Calculated properties

adsorbate-free Rh(111), surface Rh atom (bonded to H and 9 Rh, and to Si of the adsorbate; 0.1 Å above the adsorbate-free surface's top heavy atom; one of 2 alike) beside reacted SiH2Cl2 (split into Cl2Si (on Rh) and 2 × H (on Rh)), surface concentration Γ = 1.01 nm⁻²; r2SCAN ΔSCF on r2SCAN+rVV10 geometries (remark: its lab check passed, but had no case like this; other products may be lower); Rh 3d5/2 core-level binding energy (CLBE, Fermi-level reference, aligned to one measured peak): 307.13 eV; Rh 3d5/2 chemical shift referenced to the substrate's own Rh 3d5/2 line: -0.09 eV; initial-state contribution to the substrate-referenced rhodium 3d5/2 binding-energy shift: -0.41 eV; core-hole screening contribution to the Rh 3d5/2 BE shift relative to the substrate signal: 0.32 eV